DFT results

1. isomerization of the cyclic adsorbate cyclo[CCCCHCHCH]* to ring-opened CCHCHCHCC* on Rh(100): r2SCAN+rVV10//rev-vdW-DF2 (remark: not checked against measurements) reaction energy E_rxn, non-interacting separate adsorbates -1.61 eV
2. the reaction H2* → 2 H* on Ir(211) precovered with 2.2 (Cp) per nm², 1.82 nm² cell: RPBE//rev-vdW-DF2 (remark: not checked against measurements; it may split as it lands) reaction energy E_rxn, non-interacting separate adsorbates -0.90 eV
3. cleavage of hydrogen from surface-bound AlHF₂, with AlF₂ and H both staying adsorbed, on NiAl(100) terminated by aluminum: RPBE//rev-vdW-DF2 (remark: this method puts whole depositions too far uphill) reaction energy E_rxn, non-interacting separate adsorbates -0.14 eV
4. surface reaction Al(CH₃)₂Cl* + ZrCl₄* → Al(CH₃)₂Cl₂* + ZrCl₃* on Al-terminated D0_23-ZrAl₃(110): rev-vdW-DF2 (remark: this method puts whole depositions too far uphill) reaction energy E_rxn, non-interacting separate adsorbates 0.87 eV
5. conversion of adsorbed CH₃CH₂OH to adsorbed CH₃CH₂O plus adsorbed hydrogen on Ru(0001) covered beforehand by 0.6 p-cymene per nm², 1.59 nm² cell, cymene: p-cymene: rev-vdW-DF2 (remark: not checked against measurements) reaction energy E_rxn, non-interacting separate adsorbates -0.70 eV
6. α-cristobalite SiO₂(101) with 4.9 NH₂ per 100 Å², etch step (*O)3Si(NH2) + HCl(g) → (*O)2SiCl(NH2) + *OH (HCl breaking the Si-O back bond), 1.63 nm² cell: r2SCAN+rVV10 (remark: not checked against measurements; the surface is metastable, as it has a lower form) product energy relative to the separated reactants 0.73 eV, ΔE_rxn (separated reactants → product, best site found) 0.09 eV
7. reaction Mo(Cp)* → Mo* + (Cp)* on Mo/Si-terminated tetragonal MoSi2(110): rev-vdW-DF2 (remark: this method puts whole depositions too far uphill) reaction energy E_rxn, non-interacting separate adsorbates 1.72 eV
8. decomposition of chemisorbed or physisorbed CH₃C(C)C(CH)CH₃ to surface-bound CH₃C(C)C(C)CH₃ and H on Al/Ru-terminated RuAl(110): RPBE//rev-vdW-DF2 (remark: not checked against measurements) reaction energy E_rxn, non-interacting separate adsorbates -0.37 eV
9. reaction Al(iPr-amd)(C2H5)* → Al(iPr-amd)* + C2H5* on Al/Cu-terminated θ-CuAl2(101), iPr-amd: N,N'-diisopropylacetamidinate: rev-vdW-DF2 (remark: this method puts whole depositions too far uphill) reaction energy E_rxn, non-interacting separate adsorbates 0.31 eV
10. cleavage of hydrogen from surface-bound NH₃, with NH₂ and H both staying adsorbed, on Ni₂Al₃(101̄1) terminated by aluminum: r2SCAN+rVV10//rev-vdW-DF2 (remark: not checked against measurements) reaction energy E_rxn, non-interacting separate adsorbates -0.99 eV